Simulation summary

With r²SCAN, we obtain for ZnAu2SiS4 (space group Pmn21) (remark: without LO-TO splitting) a highest-frequency Γ mode without LO–TO splitting of 515 cm⁻¹. Calculations on ZnGa₂SnN₄ (space group I4̄2m) with PET-MAD-S 1.6+D3(BJ) (machine-learned potential) yield a lowest q = 0 optical phonon frequency ν_opt (minus sign if imaginary) of 167.9 cm⁻¹, a lattice thermal conductivity (κxx + κyy + κzz)/3 at 300 K of 75.26 W m-1 K-1, a κL perpendicular to c at 300 K of 77.00 W m-1 K-1, a κL,c(300 K) of 71.78 W m-1 K-1 and a direction-averaged lattice contribution to the thermal conductivity at 300 K with every element isotopically pure of 88.58 W m-1 K-1.